First-principles data

Substitutional arsenic on the silicon site paired with substitutional sulfur on the oxygen site in alpha-quartz silicon(IV) oxide (charge 0, spin 1/2, about C1 symmetry, nucleus: O with 1 Si at 1.63 Å and 1 As at 1.75 Å, 3.2 Å from the atom with the most spin) was studied in r²SCAN on HSE06 geometries (remark: in a test radical the isotropic part was over 25% off the all-electron value), where its isotropic ¹⁷O hyperfine coupling a equals -26.7 MHz and its axial ¹⁷O hyperfine coupling b (A∥ = a + 2b) equals -5.20 MHz.
Within r²SCAN, an O atom (bonded to 3 In and 1 Zn; 2.83 Å from the defect) at an O vacancy (charge +2; the missing O was bonded to 1 In and 3 Zn; nearest metals Zn at 1.9 Å, Zn at 2.1 Å, In at 2.5 Å, Zn at 2.6 Å and Zn at 3.1 Å) in In-Ga-Zn oxide (amorphous, 2:1:3 metal atomic ratio) (remark: not checked against measurements; a learned potential made the glass; without the cell's charged background, about 0.2 eV higher per unit of positive charge; with the core hole its sign may differ) is found to have an initial-state O 1s binding-energy shift (relative to its element's mean in the defect-free film) of 0.23 eV and an initial-state O 1s binding-energy shift (relative to the same atom without the defect) of 0.35 eV.
rupture of the Si-N bond of Si(NH₂)(OH)₂-NH₂ (cluster model of silicon nitride) in aqueous solution by the anion HO₂⁻ with its O-O bond kept (associative attack at 1 molar etchant, with 3 more water molecules included explicitly) was studied in LC-ωPBE-D3(BJ)/SMD//B3LYP-D4 (remark: this method missed its lab check), where its Gibbs energy of the product complex relative to the separated reactants (25 °C) equals -27.1 kJ/mol.
Within r²SCAN+rVV10//rev-vdW-DF2, the reaction SiH3Cl* → SiH2Cl* + H* on Si-terminated tetragonal WSi2(112) precovered with 6.4 Br per nm² (1.24 nm² cell) (remark: the same calculation in rev-vdW-DF2 missed its lab check on clean surfaces' barriers; the layer has a lower arrangement that the search missed; the surface itself rearranges; the layer rearranges into a higher form than its reference, and a lower one may exist; the clean surface's value is doubtful; it binds differently on the clean surface) is found to have an energy of the transition state less that on the clean surface, both relative to the gas of 0.87 eV.
Substitutional zinc on the yttrium site in C-type yttrium sesquioxide (charge -2, spin 1/2, on the Y site with 6 O at a mean 2.28 Å, about C1 symmetry, nucleus: Zn with 3 O at 2.00 to 2.07 Å, part of the defect and with the most spin) was studied in DD-PBE0 on HSE06 geometries (remark: this charge is never the stable one), where its quadrupole coupling eQVzz/h of ⁶⁷Zn equals 26.8 MHz and its net spin on the atom (in its Voronoi cell) equals 0.343 electrons.
Within r²SCAN molecular dynamics, a recoiling B atom in BN in F-43m (bonded to 4 N, 184-atom cell at 0 K, kicked about 3° off [111], 3° from pointing at a bonded neighbour, on a line that passes 0.1 Å from the N atom 1.6 Å ahead) is found to have a greatest kinetic energy of any other atom (after a recoil of 11.9 eV) of 5.8 eV, a greatest kinetic energy of any other atom (after a recoil of 17.2 eV) of 9.6 eV, a greatest kinetic energy of any other atom (after a recoil of 24.8 eV) of 15.5 eV, a greatest kinetic energy of any other atom (after a recoil of 29.7 eV) of 19.3 eV, a greatest kinetic energy of any other atom (after a recoil of 35.7 eV) of 24.4 eV and a greatest kinetic energy of any other atom (after a recoil of 39.1 eV) of 27.3 eV.
Si3H8 adsorbed on Si-terminated CoSi2(111) precovered with 1.8 PF3 per nm² (1.12 nm² cell) was studied in rev-vdW-DF2 (remark: this method missed its lab check on clean surfaces), where its adsorption energy (negative if bound) equals -0.61 eV and its change in adsorption energy from the clean surface (positive if weaker) equals -0.09 eV.
Within r²SCAN+rVV10 on rescaled rev-vdW-DF2 geometries, Pd_Si in IrSi(011) (Si-terminated, top-plane site) (lattice constants ordered b < a < c) (remark: the same calculation in rev-vdW-DF2 missed its lab check on pure metals) is found to have a substitution energy (Pd taken from solid Pd, Si returned to solid Si) of 2.05 eV.
An O atom (bonded to C; one of 2 alike) of intact adsorbed CoCp(CO)2 on pristine p(2×2)-reconstructed Ge(100) with buckled dimers (surface coverage 0.78 nm⁻²) was studied in r²SCAN+rVV10, where its bond length O-C equals 1.14 Å and its height above the adsorbate-free surface's top heavy atom equals 2.6 Å.
A W atom (bonded to 4 N, and to Mo of the surface) of intact adsorbed W(NtBu)2(NMe2)2 on Mo(110) (clean surface) (surface coverage 0.65 nm⁻²) was studied in r²SCAN ΔSCF on r²SCAN+rVV10 geometries (remark: its lab check passed, but had no case like this; partly dissociated, with a bond stretched by over 18%; its calibration, in a metal, may not carry over; at best metastable, as a reacted form is lower; less sure for a transition metal in a compound), where its core-level W 4f7/2 binding energy (from the Fermi level, calibrated to one measured line) equals 31.93 eV.
Within rev-vdW-DF2, an ordered monolayer of the phosphonic acid C8H19O3P (R-PO(OH)2 → RPO3H* + ½ H2, R = octyl) on clean NiAl(110) (packing density 4.33 molecules/nm², 1 per supercell) (remark: this kind of calculation missed its lab check) is found to have a monolayer thickness (from the uncoated surface's top atom to the molecules', not counting H) of 11.5 Å.
lutetium-doped tetragonal HfO₂ (space group P42/nmc) with Lu on 6.25% of its cation sites and compensating vacancies on 1.56% of its O sites (in-plane lattice fixed to the polar phase's (111) plane at +2% biaxial strain, most stable orientation of this phase, one Hf₃₀Lu₂O₆₃ special quasirandom structure) was studied in HSE06 on r²SCAN+rVV10 geometries (remark: not checked against measurements; the tetragonal cell is distorted, and is tetragonal only on average), where its highest filled level relative to the polar Pca21 film's (aligned at the anions) equals -0.05 eV and its lowest empty level relative to the polar Pca21 film's (aligned at the anions) equals 0.81 eV.
Within LC-ωPBE-D3(BJ)/SMD//B3LYP-D4 with no outer waters, the aqueous conversion of [Cd(C5H7O2)(OH)(H2O)2] (distorted trigonal bipyramidal, singlet, ligand bound by 2 carbonyl O) to [Cd(C5H7O2)(OH)] (trigonal planar, singlet, ligand bound by 2 carbonyl O) (balanced by liquid water; ligand, in any protonation state: acetylacetonate) (remark: not checked against measurements) is found to have a standard Gibbs energy change at 25 °C of 7.8 kJ/mol.
A C atom (bonded to 3 H and N; one of 8 alike) of intact adsorbed Ge(NMe2)4 on Cu(111) (clean surface) (surface coverage 1.14 nm⁻²) was studied in PBEsol ΔSCF on r²SCAN+rVV10 geometries (remark: not checked against measurements; the hole is probably overscreened in this small cell), where its core-level C 1s binding-energy shift (relative to C bonded to 3 H and N in gaseous Ge(NMe2)4, after adding the adsorbate-free surface's work function) equals -0.35 eV.
Within PBE0-D3(BJ) on r²SCAN+rVV10 geometries, the reaction Si-O + HBr → Si-Br + H-O of one molecule with one Si-O bond in amorphous SiOCN network in which 11% of the atoms are hydrogen (simulation cell Si₄₀O₄₀N₁₈C₁₀H₁₄) (attack at the Si of one SiO2C2 unit, 1.64 Å bond taken as typical, leaving O shared by 2 Si with a bridging angle of 120°) (remark: the same calculation in r2SCAN+rVV10 missed its lab check on reaction energies; the glass is a bond-switching model) is found to have a reaction energy (from the free gas and the empty glass, negative if favourable) of 1.64 eV.
An In atom (bonded to 4 O; 2.97 Å from the defect) at an O vacancy (charge +2; the missing O was bonded to 2 In and 1 Ga; nearest metals Ga at 2.0 Å, In at 2.5 Å, In at 3.0 Å, In at 3.2 Å and Ga at 3.4 Å) in amorphous In-Ga oxide (In:Ga = 3:1) was studied in LAK on r²SCAN geometries (remark: such values missed their lab check, which had only other elements; a learned potential made the glass; includes a lasting rearrangement of the glass), where its quadrupole coupling C_Q of ¹¹⁵In equals -237 MHz.